| Compound | Space group | Functional | Bulk modulus [GPa] |
|---|---|---|---|
| Ge₂LaMn₃ | P6₃/mmc | DFT-r2SCAN | 74 |